First-principles data

ordered Na$_{0.75}$Li$_{0.25}$I (space group Cmmm, No. 65), Na-site Pb ($\mathrm{Pb_{Na}}$) (site 2 of 2), 1-in-12 replacement
functional: HSE06
lattice constant a: 9.030 Å
lattice constant b: 13.19 Å
lattice constant c: 4.490 Å
mean distance from the doped site to its 6 nearest neighbours: 3.384 Å
change in volume per atom: 3.268 %

Y$_4$CTe$_2$ (space group C2/m, No. 12), (001) slab, 14.6 Å slab
functional: r2SCAN+SOC
work function: 2.73 eV

La$_3$SeO$_3$ (space group R-3, No. 148)
functional: PBEsol
shear modulus (Hill average): 43.06 GPa
Young's modulus (Hill average): 110.5 GPa
elastic constant C11: 145.8 GPa
elastic constant C12: 69.11 GPa

potassium magnesium silver sulfide (KMgAgS$_2$) (space group P2/c, No. 13), neutral S vacancy ($\mathrm{V_{S}}$), cell size N$_{atoms}$ = 40
functional: HSE06
calculated widest gap near the Fermi level: 2.375 eV
calculated gap between filled and empty levels: 2.375 eV

M'-TaLuO$_4$
functional: MACE-MPA-0+D3(BJ) (machine-learned potential)
bulk modulus: 127 GPa

MnAuAg intermetallic (space group I4mm, No. 107), (100) slab, 6.6 Å slab
functional: HSE06
density of states within about 0.2 eV of the Fermi level: 0.339 states/eV per atom
spin polarisation near the Fermi level: -35.79 %
largest spin moment on one atom: 4.561 μB

Sc$_4$AsBi$_3$ (space group Cmmm, No. 65)
functional: v2-sregTM
density of states within about 0.4 eV of the Fermi level: 0.236 states/eV per atom

Sc$_3$Ni$_2$In$_4$ intermetallic (space group P-6, No. 174), In-site Pb ($\mathrm{Pb_{In}}$) (11-fold site), 1-in-12 replacement
functional: optPBE-vdW
density of states within about 0.4 eV of the Fermi level: 0.445 states/eV per atom